DFT results

Compound, Symmetry, System, Theory, Result
CaSO4, P6422, at 300 K, r²SCAN, four-phonon percentage of the total scattering rate of heat-carrying phonons 11; percent of lattice heat conduction due to interband phonon tunneling 14
Sr2V2O7, C2/m, at 300 K, r²SCAN, four-phonon percentage of the total scattering rate of heat-carrying phonons 10; percent of lattice heat conduction due to interband phonon tunneling 11
BaPdO₃, P6₃cm, at 300 K, r²SCAN, four-phonon percentage of the total scattering rate of heat-carrying phonons 5